Computed values

- SrTeO3 in P21/c, monoclinic, bismuth incorporated on the tellurium sublattice, 1/8 substitution: SOGGA11 net spin magnetic moment per cell 1 Bohr magnetons, maximum atom-resolved spin moment 0.209 Bohr magnetons
- SrBi2O4 in C2/m, monoclinic, magnesium incorporated on the bismuth sublattice (site 2 of 2), 1/8 substitution: MGGAC net spin magnetic moment per cell 1 Bohr magnetons, maximum atom-resolved spin moment 0.716 Bohr magnetons
- ordered Mg0.4Cd0.2Zn0.4Se in Imm2, orthorhombic, antimony incorporated on the selenium sublattice (next to 3 Mg and 1 Zn), 10% Sb doping: r2SCAN net spin magnetic moment per cell 1 Bohr magnetons, maximum atom-resolved spin moment 0.292 Bohr magnetons
- Zn2GeO4 in I41/amd, tetragonal, boron incorporated on the germanium sublattice, 1/4 substitution: LDA (remark: doubtful: the moment doesn't fit the electron count, so bands are partly filled on this k-mesh) net spin magnetic moment per cell 0.569 Bohr magnetons, maximum atom-resolved spin moment 0.084 Bohr magnetons
- Ge2SiN4 in I-42d, tetragonal, aluminum incorporated on the germanium sublattice, 12.5% Al doping: r2SCAN net spin magnetic moment per cell 0.999 Bohr magnetons, maximum atom-resolved spin moment 0.071 Bohr magnetons
- ordered KTa0.5Nb0.5O3 in Cm, monoclinic, neutral missing potassium atom (site 1 of 2), supercell of 30 atoms: HSE06 (remark: doubtful) net spin magnetic moment per cell 1 Bohr magnetons
- K2UO4 in I4/mmm, tetragonal, neutral missing uranium atom, supercell of 35 atoms: PBEsol+U net spin magnetic moment per cell 6 Bohr magnetons, maximum atom-resolved spin moment 1.061 Bohr magnetons
- Sn3O4 in P21/c, Fe substituting for Sn (3-fold site), 1 in 12: LDA+U+SOC net spin magnetic moment per cell 3.997 Bohr magnetons, maximum atom-resolved spin moment 3.624 Bohr magnetons, magnitude of the largest atomic orbital magnetic moment 0.155 Bohr magnetons
- ScSbO4 in I41md, tetragonal, germanium incorporated on the antimony sublattice, 1/4 substitution: mBJ net spin magnetic moment per cell 1 Bohr magnetons, maximum atom-resolved spin moment 0.415 Bohr magnetons
- BaSr2CrF8 in P-1, neutral Ba-on-Sr antisite, 36-atom cell: r2SCAN net spin magnetic moment per cell 12 Bohr magnetons, maximum atom-resolved spin moment 3.273 Bohr magnetons
- ordered CsCaP0.5As0.5 in P4mm, tetragonal, silver incorporated on the calcium sublattice, 1/8 substitution: r2SCAN net spin magnetic moment per cell 1 Bohr magnetons, maximum atom-resolved spin moment 0.132 Bohr magnetons
- α-cristobalite GeO2 in P41212, tetragonal, copper incorporated on the germanium sublattice, 1/8 substitution: PBEsol+U net spin magnetic moment per cell 3 Bohr magnetons, maximum atom-resolved spin moment 0.986 Bohr magnetons
- ordered Mg0.25Zn0.75O in Pmc21, orthorhombic, nitrogen incorporated on the oxygen sublattice (site 1 of 4), 12.5% N doping: r2SCAN+D3(BJ)-ATM net spin magnetic moment per cell 1 Bohr magnetons, maximum atom-resolved spin moment 0.633 Bohr magnetons
- CdAlSbTe in R3m, rhombohedral, bismuth incorporated on the tellurium sublattice, 1/7 substitution: MS0 (remark: doubtful) net spin magnetic moment per cell 0.485 Bohr magnetons, maximum atom-resolved spin moment 0.096 Bohr magnetons
- KTlPb2Br6 in R3, rhombohedral, tellurium incorporated on the bromine sublattice (site 1 of 2), 1/18 substitution: r2SCAN+rVV10 net spin magnetic moment per cell 1 Bohr magnetons, maximum atom-resolved spin moment 0.524 Bohr magnetons
- wurtzite-derived MnGeN2, aluminum incorporated on the germanium sublattice, 1/8 substitution: SOGGA11 (remark: doubtful) net spin magnetic moment per cell 0.001 Bohr magnetons, maximum atom-resolved spin moment 3.965 Bohr magnetons
- CaMnOS in Cmc21, orthorhombic, neutral interstitial hydrogen, supercell of 32 atoms: r2SCAN (remark: not the ground state) net spin magnetic moment per cell 39 Bohr magnetons, maximum atom-resolved spin moment 4.068 Bohr magnetons
- ordered Hg0.2Zn0.8S0.8Se0.2 in Cm, monoclinic, neutral missing zinc atom (site 4 of 4), supercell of 30 atoms: PBEsol (remark: doubtful: the moment doesn't fit the electron count, so bands are partly filled on this k-mesh) net spin magnetic moment per cell 1.37 Bohr magnetons, maximum atom-resolved spin moment 0.151 Bohr magnetons
- BeZn3Te4 in P3m1, trigonal, chlorine incorporated on the tellurium sublattice (site 3 of 4), 1/16 substitution: r2SCAN (remark: doubtful: the moment doesn't fit the electron count, so bands are partly filled on this k-mesh) net spin magnetic moment per cell 0.555 Bohr magnetons, maximum atom-resolved spin moment 0.052 Bohr magnetons
- In7FeP8 in P-4m2, tetragonal, well-separated dopants: PBEsol (remark: doubtful: the moment doesn't fit the electron count, so bands are partly filled on this k-mesh) net spin magnetic moment per cell 8.501 Bohr magnetons, maximum atom-resolved spin moment 2.956 Bohr magnetons
- Cs3KS2 in P-4m2, Bi substituting for S, 1 in 8: r2SCAN+D4 net spin magnetic moment per cell 1 Bohr magnetons, maximum atom-resolved spin moment 0.634 Bohr magnetons
- ordered GaAs0.75Sb0.25 in Pmm2, orthorhombic, neutral missing arsenic atom (site 2 of 2), supercell of 32 atoms: LDA (remark: doubtful: the moment doesn't fit the electron count, so bands are partly filled on this k-mesh) net spin magnetic moment per cell 0.614 Bohr magnetons, maximum atom-resolved spin moment 0.122 Bohr magnetons
- Bi2OS2 in Cmme, orthorhombic, silicon incorporated on the sulfur sublattice (4-fold site), 1/12 substitution: r2SCAN+D4 (remark: doubtful: the moment doesn't fit the electron count, so bands are partly filled on this k-mesh) net spin magnetic moment per cell 1.375 Bohr magnetons, maximum atom-resolved spin moment 0.514 Bohr magnetons
- Zr6CoCl15 in Im-3m, cubic, neutral missing chlorine atom (site 1 of 2), supercell of 44 atoms: optB88-vdW net spin magnetic moment per cell 0.963 Bohr magnetons, maximum atom-resolved spin moment 0.360 Bohr magnetons